1. rhombohedral Sn₂GeSi₅ (space group R3m, No. 160): MACE-MPA-0 (machine-learned potential) C44 27.66 GPa, Voigt-Reuss-Hill Poisson ratio ν_VRH 0.312, Vickers hardness (empirical model) 4.685 GPa
2. ZrVN2 (space group R-3m), (10-10) surface, 5.4 Å film: DFT-LDA density of electronic states g(E) within roughly 0.2 eV on either side of the Fermi level 0.485 states/eV per atom